First-principles data

r2SCAN+rVV10 predicts that a C atom (bonded to 3 H and N; one of 6 alike) of intact adsorbed SiH(NMe2)3 on clean anatase-TiO2(101) slab (adsorbed at a surface density of 0.86 × 10¹⁴ per cm²) (remark: at best metastable, as a reacted form is lower) has a distance from C to its nearest bonded H neighbour of 1.09 Å, a longest C–H bond of 1.10 Å, a length of the C–N bond of 1.49 Å and a height above the topmost non-hydrogen atom of the adsorbate-free surface of 1.9 Å.
r2SCAN+rVV10 predicts that a C atom (in C2H6N; bonded to 3 H and N; one of 2 alike) of the adsorbed product of the step Sn(NMe2)4 → Sn(NMe2)3* + NMe2* on pristine p(2×2)-reconstructed Ge(100) with buckled dimers (adsorbed at a surface density of 0.78 × 10¹⁴ per cm²) (remark: the product may have lower forms) has a distance from C to its nearest bonded H neighbour of 1.09 Å, a longest C–H bond of 1.10 Å, a length of the C–N bond of 1.45 Å and a height above the topmost non-hydrogen atom of the adsorbate-free surface of 1.4 Å.
r2SCAN+rVV10 gives a C atom (bonded to 3 H and N; one of 8 alike) of intact adsorbed Hf(NMe2)4 on fluorinated monoclinic HfO2(001), with 7.6 bridging F per nm² (coverage 0.95 per nm²) (remark: one of several forms of this termination; the surface is metastable, as it has a lower form) a distance from C to its nearest bonded H neighbour of 1.09 Å, a longest C–H bond of 1.10 Å, a length of the C–N bond of 1.47 Å and a height above the topmost non-hydrogen atom of the adsorbate-free surface of 1.9 Å.
r2SCAN+rVV10 gives a C atom (bonded to 3 H and C; one of 8 alike) of intact adsorbed Hf(NEt2)4 on adsorbate-free Ru(0001) (adsorbed at a surface density of 0.63 × 10¹⁴ per cm²) a distance from C to its nearest bonded H neighbour of 1.09 Å, a longest C–H bond of 1.10 Å, a C–C bond length of 1.51 Å and a height above the topmost non-hydrogen atom of the adsorbate-free surface of 3.1 Å.
r2SCAN+rVV10 gives a C atom (in C12H29N3Ta; bonded to 3 H and C; one of 7 alike) of the adsorbed product of the step O-H* + Ta(NtBu)(NEt2)3 → O-Ta(NtBu)(NEt2)2* + HNEt2 on hydroxylated hexagonal La2O3(0001) (10.0 OH/nm²) (adsorbed at a surface density of 0.83 × 10¹⁴ per cm²) (remark: one of several forms of this termination; the surface is metastable, as it has a lower form; the product may have lower forms) a distance from C to its nearest bonded H neighbour of 1.09 Å, a longest C–H bond of 1.10 Å, a C–C bond length of 1.54 Å and a height above the topmost non-hydrogen atom of the adsorbate-free surface of 2.5 Å.
r2SCAN+rVV10 gives a C atom (in C6H18N3Sn; bonded to 3 H and N; one of 6 alike) of the adsorbed product of the step O-H* + Sn(NMe2)4 → O-Sn(NMe2)3* + HNMe2 on bixbyite-phase In2O3(111) after hydroxylation, with 3.4 OH/nm² in bridging positions (adsorbed at a surface density of 0.56 × 10¹⁴ per cm²) (remark: the product may have lower forms) a distance from C to its nearest bonded H neighbour of 1.09 Å, a longest C–H bond of 1.10 Å, a length of the C–N bond of 1.47 Å and a height above the topmost non-hydrogen atom of the adsorbate-free surface of 1.8 Å.
r2SCAN+rVV10 predicts that a C atom (bonded to 3 H and N; one of 8 alike) of intact adsorbed Ti(NMe2)4 on bare Al(111) (coverage 0.91 per nm²) (remark: partly dissociated, with a bond stretched by over 18%) has a distance from C to its nearest bonded H neighbour of 1.09 Å, a longest C–H bond of 1.10 Å, a length of the C–N bond of 1.47 Å and a height above the topmost non-hydrogen atom of the adsorbate-free surface of 3.2 Å.
r2SCAN+rVV10 gives a C atom (bonded to 2 H and 2 C; one of 2 alike) of intact adsorbed 3-hexyne on adsorbate-free Cu(111) (adsorbed at a surface density of 0.67 × 10¹⁴ per cm²) a distance from C to its nearest bonded H neighbour of 1.09 Å, a longest C–H bond of 1.10 Å, a min. C-C bond distance of 1.52 Å, a largest bonded C–C distance of 1.53 Å and a height above the topmost non-hydrogen atom of the adsorbate-free surface of 2.8 Å.
r2SCAN+rVV10 gives a C atom (in a molecule with no bond to the surface; bonded to 3 H and N; C-N 1.46 Å) of intact adsorbed Sn(NMe2)4 on silylated SiO2 (α-cristobalite, (101) face) with 2.4 –OSi(CH₃)₃ and 2.4 residual OH per nm² (adsorbed at a surface density of 0.61 × 10¹⁴ per cm²) (remark: one of several forms of this termination; at best metastable, as a reacted form is lower) a distance from C to its nearest bonded H neighbour of 1.09 Å, a longest C–H bond of 1.10 Å and a height above the topmost non-hydrogen atom of the adsorbate-free surface of -1.0 Å.
r2SCAN+rVV10 gives a C atom (in C2H5Zn; bonded to 2 H, C and Zn, and to Si of the surface) of reacted ZnEt2 (split into C2H5Zn (on C and Si) and C2H5 (on Si)) on bare 4H-SiC(11-20) (coverage 0.93 per nm²) (remark: other products may be lower) a distance from C to its nearest bonded H neighbour of 1.10 Å, a longest C–H bond of 1.11 Å, a C–C bond length of 1.53 Å, a length of the C–Zn bond of 2.04 Å, a length of the C-Si bond to the substrate of 2.20 Å and a height above the topmost non-hydrogen atom of the adsorbate-free surface of 2.0 Å.
r2SCAN+rVV10 predicts that a C atom (in C2H7NSi; bonded to 3 H and N; one of 2 alike) of the adsorbed product of the step N-SiH(NMe2)2* + H → N-SiH(NMe2)* + HNMe2 (earlier: SiH(NMe2)3 binds at N-H and loses NMe2 as HNMe2) on β-Si3N4(0001) with 6.0 NH2 and 6.0 NH per nm² (coverage 0.67 per nm²) (remark: the product may have lower forms) has a distance from C to its nearest bonded H neighbour of 1.09 Å, a longest C–H bond of 1.10 Å, a length of the C–N bond of 1.45 Å and a height above the topmost non-hydrogen atom of the adsorbate-free surface of 2.5 Å.
r2SCAN+rVV10 gives a C atom (in C2H5Zn; bonded to 3 H and C, and to Cu of the surface) of reacted ZnEt2 (split into C2H5Zn (on Cu and O) and C2H5O (with O from the slab, with no bond to the surface)) on clean Cu2O(111) surface (adsorbed at a surface density of 0.81 × 10¹⁴ per cm²) (remark: another termination may be more stable; the surface is metastable, as it has a lower form; includes a rearrangement of the slab; other products may be lower) a distance from C to its nearest bonded H neighbour of 1.09 Å, a longest C–H bond of 1.12 Å, a C–C bond length of 1.53 Å, a length of the C-Cu bond to the substrate of 2.24 Å and a height above the topmost non-hydrogen atom of the adsorbate-free surface of 1.6 Å.
r2SCAN+rVV10 gives a C atom (in C6H18N3Sn; bonded to 3 H and N; one of 6 alike) of the adsorbed product of the step Sn(NMe2)4 → Sn(NMe2)3* + NMe2* on bare wurtzite ZnO(10-10) surface (adsorbed at a surface density of 0.75 × 10¹⁴ per cm²) (remark: the product may have lower forms) a distance from C to its nearest bonded H neighbour of 1.09 Å, a longest C–H bond of 1.10 Å, a length of the C–N bond of 1.44 Å and a height above the topmost non-hydrogen atom of the adsorbate-free surface of 4.5 Å.
r2SCAN+rVV10 gives a C atom (in C4H10Al; bonded to 3 H and C; C-C 1.55 Å) of reacted AlEt3 (split into C4H10Al (on Al and N) and C2H5 (on Al)) on bare AlN(10-10) (coverage 1.08 per nm²) (remark: other products may be lower) a distance from C to its nearest bonded H neighbour of 1.09 Å, a longest C–H bond of 1.10 Å and a height above the topmost non-hydrogen atom of the adsorbate-free surface of 2.8 Å.
r2SCAN+rVV10 gives a C atom (bonded to 2 H, N and C) of intact adsorbed HNEtMe on bare α-Al2O3(0001) (coverage 0.73 per nm²) a distance from C to its nearest bonded H neighbour of 1.09 Å, a longest C–H bond of 1.10 Å, a length of the C–N bond of 1.49 Å, a C–C bond length of 1.51 Å and a height above the topmost non-hydrogen atom of the adsorbate-free surface of 2.9 Å.
r2SCAN+rVV10 predicts that a C atom (in C6H18HfN3; bonded to 3 H and N; one of 6 alike) of the adsorbed product of the step Hf(NMe2)4 → Hf(NMe2)3* + NMe2* on bare InAs(110) (coverage 0.64 per nm²) (remark: the product may have lower forms) has a distance from C to its nearest bonded H neighbour of 1.09 Å, a longest C–H bond of 1.10 Å, a length of the C–N bond of 1.45 Å and a height above the topmost non-hydrogen atom of the adsorbate-free surface of 3.0 Å.